First-principles data

Q: What does r2SCAN give for TiTaGaN in P-6m2?
A: The colour CIELAB (L*) is 77, the colour CIELAB (a*) is -1, the colour CIELAB (b*) is -4 and the colour CIELAB (C*) is 4.

Q: What does r2SCAN give for ZrPdAu4 in C2/m?
A: The colour CIELAB (L*) is 76, the colour CIELAB (a*) is 3, the colour CIELAB (b*) is 1 and the colour CIELAB (C*) is 3.

Task: estimate the r2SCAN result for LaYSn in I4/mmm.
Answer: colour CIELAB (L*) 73, colour CIELAB (a*) 4, colour CIELAB (b*) 5 and colour CIELAB (C*) 7

Q: What does r2SCAN give for Ag5Al3 in Pmm2?
A: The colour CIELAB (L*) is 90, the colour CIELAB (a*) is 1, the colour CIELAB (b*) is 4 and the colour CIELAB (C*) is 4.

Q: What does r2SCAN give for Ti5S4 in I4/m?
A: The colour CIELAB (L*) is 76, the colour CIELAB (a*) is -3, the colour CIELAB (b*) is 4 and the colour CIELAB (C*) is 5.

Q: What does r2SCAN give for TaP2 in C2/m?
A: The colour CIELAB (L*) is 74, the colour CIELAB (a*) is -1, the colour CIELAB (b*) is 2 and the colour CIELAB (C*) is 2.

Task: estimate the r2SCAN result for Zn5Al in Cmmm.
Answer: colour CIELAB (L*) 94, colour CIELAB (a*) 7, colour CIELAB (b*) 7 and colour CIELAB (C*) 10

Task: estimate the r2SCAN result for CaNi2Sn in R-3m.
Answer: colour CIELAB (L*) 71, colour CIELAB (a*) -3, colour CIELAB (b*) -4 and colour CIELAB (C*) 5